ErNaP2S6 [P-1] by DFT-r2SCAN (remark: 4f moments left out) => magnetic moment per atom 0.00 μ_B/atom
CaScBi [I4/mmm] by DFT-r2SCAN (remark: the magnetic order is undecided) => magnetic moment per atom 0.26 μ_B/atom
CdBaO2 [Pnma] by r2SCANh => magnetic moment per atom 0.00 μ_B/atom
Ag5La4Ba [P4/mmm] by DFT-r2SCAN => magnetic moment per atom 0.00 μ_B/atom